Simulation summary

Compound	Space group	System	Functional	Remark	Result
Ni2Ge	P63/mmc	Cr substituting for Ge, 16.7% Cr	HSEsol	doubtful: the cells may be in different spin or electronic states, so their differences needn't come from the stated change	density of states N(E) averaged over approximately EF ± 0.4 eV 0.374 states/eV per atom; total spin moment ms of the cell 5.331 Bohr magnetons
Co₃Al₃Si	R-3m	Bi_Si, 1 in 4	PBEsol	-	density of states N(E) averaged over approximately EF ± 0.4 eV 0.606 states/eV per atom; spin polarization P close to the Fermi level -3.42 %; largest local spin magnetic moment μ_spin 0.277 Bohr magnetons
MnFe5Ni	R3m	Co substituting for Fe (site 4 of 5), 20% Co	r2SCAN	-	density of states N(E) averaged over approximately EF ± 0.4 eV 0.799 states/eV per atom; spin polarization P close to the Fermi level -60.37 %; total spin moment ms of the cell 17.2 Bohr magnetons; largest local spin magnetic moment μ_spin 3.380 Bohr magnetons
Ta5VCo10	Immm	-	PBEsol	-	volume 12.4 Å3/atom
PdZn₇	Fm-3m	Mg_Zn (next to 12 Zn), 1 in 28	r2SCAN	-	substitution energy E_sub 0.03 eV
CrPt₆Au	P4/mmm	Ga_Pt (next to 4 Au and 8 Pt), 1 in 24	PBEsol+DMFT	-	largest long-lived d-shell local moment in the paramagnetic state 3.298 Bohr magnetons; largest instantaneous d-shell moment m_inst 3.590 Bohr magnetons
Zr₃Mn₂Zn	P4/mmm	(110) surface, 4.5 Å film	PBEsol	-	surface energy 1.82 J/m2
LaAuCuGa2	Cmme	Zn substituting for Au, 1 in 6	HSE06	-	density of states N(E) averaged over approximately EF ± 0.4 eV 0.428 states/eV per atom
PtCu₈	I4/mmm	-	PET-MAD-S 1.6 (machine-learned potential)	-	formation energy per atom -0.06 eV atom⁻¹
Cd2Sn2PAs3	C2	-	r²SCAN+D3(BJ)-ATM	-	computed ε(lowest unoccupied) − ε(highest occupied) 0.188 eV
ScHfP₂	R-3m	(10-10) surface, 4.2 Å film	HSE06	doubtful: it includes the strain energy of another functional's geometry	surface energy 1.48 J/m2
Ag₂GaS₃	Cc	(010) surface, 6.0 Å film	LDA	-	density of states N(E) averaged over approximately EF ± 0.2 eV 0.874 states/eV per atom
Al₂BiSbO₈	Cmmm	(010) surface, 9.8 Å film	HSE06	-	CBM depth below vacuum 6.49 eV
MgHg₂Te₃	Cc	(010) surface, 6.9 Å film	HSE06	-	CBM depth below vacuum 3.63 eV
TiVGe	P4/nmm	(001) surface, 7.0 Å film	r²SCAN+D3(BJ)	-	work function 3.31 eV
Mg₂CdZnO₄	P4/mmm	V_O⁰ (next to 1 Cd, 3 Mg and 2 Zn), 32-atom cell, from the pure elements	PBEsol+D3(BJ)	doubtful: it includes the strain energy of another functional's geometry	ΔEf 4.51 eV